Simulation summary

tetragonal LaAu2Ge3 [I4/mmm, No. 139] was studied in r²SCAN, where its ΔE_f equals -0.5 eV per atom.
hexagonal K2Se2 [P-62m, No. 189] was studied in r2SCAN+rVV10 shifted to the HSE06 gap, where its index of refraction at 589 nm for light polarized perpendicular to the c-axis equals 1.82 and its refractive index along the c axis at 589 nm equals 2.31.
tetragonal TaV2Ga [P4/mmm, No. 123] was studied in r²SCAN, where its N(E_F) equals 0.30 per eV per atom.
Y2MgHfN [P4/mmm] was studied in r²SCAN, where its ΔE_f equals -0.7 eV per atom.
Within r²SCAN, rhombohedral Cs2Co3FeF12 [R-3m, No. 166] is found to have a Weiss constant θ of -267 K.
tetragonal Ra2MnPaO6 [I4/mmm, No. 139] was studied in r2SCAN+U, where its nearest-neighbour Mn–O distance equals 1.95 angstrom, its nearest-neighbour Pa–O distance equals 2.10 angstrom and its nearest-neighbour Ra–O distance equals 2.95 angstrom.
Within r²SCAN, tetragonal ScHfInGa [P4mm, No. 99] is found to have an EFG V_zz (Sc) of 0.39 ×10²¹ V/m², an asymmetry parameter of the electric field gradient at Sc of 0.00, an abs(C_Q) for Sc of 2.08 MHz, a Sc NQR frequency ν_NQR (highest line) of 0.446 MHz, an EFG V_zz (Hf) of 11.1 ×10²¹ V/m² and an asymmetry parameter of the electric field gradient at Hf of 0.00.
monoclinic Cs2MnP4O12 [P2_1/c, No. 14] was studied in r2SCAN+U, where its average spin moment per Mn atom including induced moments equals 5 Bohr magnetons.